Calculated properties

* amorphous HfO2 surface bearing 6.7 OH groups per nm², trimethylindium adsorbed on a full inhibitor layer of aniline (bound by aniline + OH* → C6H6N* + H2O; 4.2 per nm²), less one molecule per cell,, 1.19 nm² supercell: r2SCAN+rVV10 (remark: one patch of a glass that a learned potential made) nearest-neighbor distance from the molecule's In to inhibitor C 2.91 Å, Δz of the precursor's In from the undisturbed layer's top heavy atom, positive above it -1.2 Å, net Bader charge of the adsorbed molecule -0.03 e